With PBEsol+U, we obtain for tantalum niobium vanadium oxide (TaNb2VO10) (Pm) (uniaxial strain ∥ [010]: +2%) a calculated E_g (direct) of 1.830 eV.